Simulation summary

compound  symmetry  theory  arithmetic mean of the Voigt and Reuss shear moduli [GPa]  modulus of elasticity (Hill average) [GPa]  Poisson's ratio (Voigt–Reuss–Hill average)  polycrystalline longitudinal elastic wave velocity v$_l$ [km/s]  v$_t$ (polycrystal) [km/s]  Debye temperature from elastic wave velocities [K]
orthorhombic RuCoNi$_2$  Imm2  PET-OMat-S (machine-learned potential)  88.95  233.1  0.310  5.721  3.000  440.6